Calculated properties

compound  space group  case  functional  result
Ca2Cd2SbAsI2  #42  -  PET-OMat-S+D3(BJ) (machine-learned potential)  highest zone-center phonon frequency of the computed cell 230.8 cm^-1; mixing energy relative to CaCdAsI and CaCdSbI in the Pmm2 structure -0.671 meV per atom
wurtzite ZnO  P63mc  (10-10) surface, 11.2 Å film  DFT (LDA)  specific surface energy 1.4 J m-2